Calculated properties

At the GW (G₀W₀@HSE06) level, rhombohedral HgGa$_{4}$Sb$_{4}$Te (space group R3m) shows a theoretical minimum vertical gap between the valence and conduction bands of 0.64 eV, a quasiparticle weight at the valence band maximum of 0.76 and a QP renormalization factor Z$_{CBM}$ of 0.77.